Simulation summary

Ca<sub>2</sub>ZrTiO<sub>6</sub> (P4mm) by SCAN (remark: doubtful) -> hole conductivity effective mass (directional harmonic mean) 1.508 m0
La<sub>3</sub>YO<sub>6</sub> (Pm), -1% equibiaxial strain in (001) by GGA-PBEsol (remark: doubtful) -> hole conductivity effective mass (directional harmonic mean) 1.528 m0
Zn<sub>3</sub>SeTe<sub>2</sub> (Imm2) by GGA-PBEsol -> hole conductivity effective mass (directional harmonic mean) 0.192 m0, modulus of rigidity (Hill average) 25.20 GPa, E<sub>VRH</sub> 65.55 GPa, Voigt-Reuss-Hill Poisson ratio ν<sub>VRH</sub> 0.301, v<sub>L</sub> (polycrystal) 3.958 km s⁻¹
Sn<sub>3</sub>GeSi<sub>2</sub>N<sub>8</sub> (Pm), +2% uniaxial deformation along [001] by PBEsol+D3 (remark: doubtful) -> hole conductivity effective mass (directional harmonic mean) 2.009 m0
TiWO<sub>5</sub> (I4mm) by LDA (remark: doubtful) -> hole conductivity effective mass (directional harmonic mean) 1.406 m0
Zr<sub>3</sub>Ge<sub>3</sub>N<sub>8</sub> (R3) by GLLB-SC (remark: doubtful) -> hole conductivity effective mass (directional harmonic mean) 3.176 m0
In<sub>2</sub>GaAl<sub>3</sub>N<sub>6</sub> (Cm), shear strain of +4.5% between the [100] and [010] directions by PBE+D3 (remark: doubtful) -> hole conductivity effective mass (directional harmonic mean) 1.144 m0
Ca<sub>3</sub>PCl<sub>3</sub> (Pm-3m) by GGA-PBE -> hole conductivity effective mass (directional harmonic mean) 0.428 m0
B<sub>2</sub>NP (P-6m2) by rev-vdW-DF2 -> hole conductivity effective mass (directional harmonic mean) 0.117 m0
Si3TiO8 (Cmmm) by AM05+U -> hole conductivity effective mass (directional harmonic mean) 1.623 m0
ZnAl<sub>2</sub>GeO<sub>6</sub> (I4/m) by GGA-PBEsol -> hole conductivity effective mass (directional harmonic mean) 1.455 m0
FeAsS (P21/c) by GGA-PBE (remark: doubtful) -> hole conductivity effective mass (directional harmonic mean) 1.718 m0
CsLi<sub>3</sub>S<sub>2</sub> (P-3m1), +1% equibiaxial strain in (0001) by GGA-PBE -> hole conductivity effective mass (directional harmonic mean) 2.840 m0
zirconium silicate (F-43m) by GGA-PBEsol (remark: doubtful) -> hole conductivity effective mass (directional harmonic mean) 2.111 m0
yttrium iodide, isolated sheet by GGA-PBE (remark: doubtful) -> hole conductivity effective mass (directional harmonic mean) 0.607 m0
Ca<sub>2</sub>BiNbO<sub>6</sub> (Pmm2) by MS2 (remark: doubtful) -> hole conductivity effective mass (directional harmonic mean) 1.155 m0
HfSi<sub>5</sub>N<sub>8</sub> (Pm) by GFN1-xTB (tight binding) -> hole conductivity effective mass (directional harmonic mean) 2.495 m0, modulus of rigidity (Hill average) 54.58 GPa, E<sub>VRH</sub> 147.3 GPa, Voigt-Reuss-Hill Poisson ratio ν<sub>VRH</sub> 0.349, v<sub>L</sub> (polycrystal) 7.450 km s⁻¹
Ga<sub>3</sub>SeS<sub>2</sub> (C2/m), +1.6% equibiaxial strain in (010) by r2SCAN+rVV10 -> hole conductivity effective mass (directional harmonic mean) 0.394 m0
hafnium silicate (Cmmm) by PW91 -> hole conductivity effective mass (directional harmonic mean) 1.747 m0
sodium lanthanum titanate (Amm2), -1.2% equibiaxial strain in (010) by GGA-PBEsol (remark: doubtful) -> hole conductivity effective mass (directional harmonic mean) 1.226 m0
YPbAsI<sub>2</sub> (P-6m2) by optB88-vdW -> hole conductivity effective mass (directional harmonic mean) 0.744 m0
In<sub>2</sub>GaAlO<sub>6</sub> (Cm), -1% uniaxial deformation along [010] by GGA-PBE -> hole conductivity effective mass (directional harmonic mean) 2.856 m0
TiO2 (Fd-3m), at 4.5 GPa by GFN1-xTB (tight binding) (remark: doubtful) -> hole conductivity effective mass (directional harmonic mean) 2.131 m0; vs experiment: TiO2 (anatase, I41/amd) at ambient pressure: hole mass 0.8 m_e
BiSb<sub>3</sub>SeTe<sub>5</sub> (Cm) by r2SCAN+rVV10 (remark: doubtful: the gap is so narrow that the bands may be inverted) -> hole conductivity effective mass (directional harmonic mean) 0.111 m0
TiSiC<sub>2</sub> (R3m), -0.8% uniaxial deformation along [11-20] by GGA-PBEsol -> hole conductivity effective mass (directional harmonic mean) 1.348 m0, E<sub>strain</sub> 0.691 meV per atom, σ<sub>uniaxial</sub> (tensile > 0) -2.411 GPa
PbZnO<sub>2</sub> (P4mm), -1.2% uniaxial deformation along [110] by mBJ (remark: doubtful) -> hole conductivity effective mass (directional harmonic mean) 0.926 m0
zinc-blende aluminum phosphide (F-43m), +3.6% [110] uniaxial strain, lateral dimensions fixed by r²SCAN -> hole conductivity effective mass (directional harmonic mean) 0.358 m0, E<sub>strain</sub> 13.35 meV per atom, σ<sub>uniaxial</sub> (tensile > 0) 5.626 GPa
BaPbZr<sub>2</sub>O<sub>6</sub> (Pmm2), +3% equibiaxial strain in (001) by GGA-PBE (remark: doubtful) -> hole conductivity effective mass (directional harmonic mean) 1.703 m0
aluminum arsenide, +1.6% equibiaxial strain in (110) by GLLB-SC -> hole conductivity effective mass (directional harmonic mean) 0.278 m0
scandium aluminate (R3), -1% equibiaxial strain in (0001) by GGA-PBEsol (remark: doubtful) -> hole conductivity effective mass (directional harmonic mean) 3.471 m0
wurtzite zinc selenide by LDA -> hole conductivity effective mass (directional harmonic mean) 0.257 m0; vs experiment: ZnSe (phase not stated): hole mass 0.6 m_e (300 K, zincblende and wurtzite not distinguished)
GeSi<sub>3</sub>O<sub>8</sub> (Pmmm), at 10 GPa by LDA -> hole conductivity effective mass (directional harmonic mean) 1.211 m0